DFT results

compound	space group	theory	cell parameter a [angstrom]	crystallographic density D_x [g/cm3]	average nearest-neighbor distance ⟨d_NN⟩ [angstrom]	measured
cubic indium monotelluride (InTe)	Fm-3m	PBE	6.264	6.551	3.132	a = 6.154 Å (NaCl type, metastable, retained from high pressure, X-ray powder diffraction); InTe (tetragonal, I4/mcm): density = 6.29 g/cm³